Computed values

V_N–2F complex near the Al₂O₃/Al₀.₂₅Ga₀.₇₅N(0001) interface, Al₂O₃/Al₀.₂₅Ga₀.₇₅N interface 1, gallium-polar (0001) orientation of the Al₀.₂₅Ga₀.₇₅N, 1.5 Å into the Al₀.₂₅Ga₀.₇₅N
functional: TASK
remark: one site in one model; shallow levels aren't counted; includes a wider rearrangement of the stack
stable charge with the Fermi level at the VBM of Al0.25Ga0.75N: 1 e
stable charge with the Fermi level at the CBM of Al0.25Ga0.75N: -1 e

an N vacancy with added F near the interface of Si3N4 on the polar faces of Al0.25Ga0.75N, 1.2 Å into the amorphous Si3N4 from interface 1, the metal face, (0001), of Al0.25Ga0.75N against Si3N4
functional: TASK
remark: one site in one model; shallow levels aren't counted
stable charge with the Fermi level at the VBM of Al0.25Ga0.75N: 2 e
stable charge with the Fermi level at the CBM of Al0.25Ga0.75N: 0.00 e